Simulation summary

Task: estimate the DFT (PBE) result for the (10-10) facet of wurtzite zinc oxide (space group P63mc, #186) (14.2 Å thick film).
Answer: calculated E_gap 0.9 eV
In the lab, bulk ZnO (wurtzite, P63mc) shows a band gap of 3.2 eV.

Q: What does PET-OMat-S+D3(BJ) (machine-learned potential) give for a nanosheet of trigonal PbSiN2 (space group P3m1, #156) (2-layer-thick film)?
A: The cleavage energy is 0.5 J/m2.